First-principles data

crystal & symmetry & case & functional & remark & net spin moment of the cell [μB] & largest spin moment on one atom [μB] \\
\hline
rock-salt calcium telluride & - & neutral Cu interstitial ($\mathrm{Cu_{i}}$), 32 atoms per supercell & WC & doubtful & 0.344 & 0.012 \\
H$_{6}$AlO$_{4}$Cl & #15 & Cl-site S ($\mathrm{S_{Cl}}$), 1 of 4 replaced & RPBE & - & 1 & 0.457 \\
ZrSiC$_{2}$ & #156 & neutral C-site vacancy ($\mathrm{V_{C}}$) (site 3 of 6), 36 atoms per supercell & r2SCAN+rVV10 & doubtful: the moment doesn't fit the electron count, so bands are partly filled on this k-mesh & 1.625 & 0.141 \\
alpha-cristobalite silica & - & Si-site Sb ($\mathrm{Sb_{Si}}$), 25% Sb-doped & DFT-LDA & - & 1 & 0.192 \\
Hg$_{2}$Zn$_{3}$S$_{2}$Te$_{3}$ & #8 & Zn-site Cu ($\mathrm{Cu_{Zn}}$) (site 1 of 3), 1 of 9 replaced & HSE06+D3(BJ) & doubtful & 0.000 & 0.000 \\
InAlN$_{2}$ & #156 & neutral N-site vacancy ($\mathrm{V_{N}}$) (next to 1 Al and 3 In), +1.6% biaxial epitaxial strain on (0001) (ordered-phase indexing), 36-atom simulation cell & GGA-PBEsol & doubtful & 0.368 & 0.021 \\
cubic spinel cadmium stannate & - & neutral Sn-site vacancy ($\mathrm{V_{Sn}}$), 28 atoms per supercell & DFT-LDA & - & 4.002 & 0.595 \\
yttrium orthoaluminate & #155 & Al-site Zn ($\mathrm{Zn_{Al}}$), 1 of 8 replaced & r²SCAN & - & 1 & 0.104 \\